Simulation summary

We ran r²SCAN+rVV10 on a surface O atom (bonded to Ga, Zn and In, and to Si of the adsorbate; 1.8 Å below the adsorbate-free surface's top heavy atom) beside intact adsorbed SiF4 on bare amorphous InGaZnO4 (coverage 0.86 per nm²) (remark: one small patch, and a learned potential made the glass) and found that its O–Ga bond length is 1.95 Å, its O–Zn bond length is 2.02 Å, its O–In bond length is 2.24 Å and its interatomic distance of the O-Si bond (substrate to adsorbate) is 1.90 Å.